DFT results

* low-density a-InGaZnO$_4$ (4.75 g/cm³) with interstitial H, S1 (168-atom structural model): DD-PBE0 (remark: a learned potential made the glass; the activation energy is too high, to judge by measurements) minimax barrier for long-range diffusion starting at the lowest-energy site, charge state +1 1.26 eV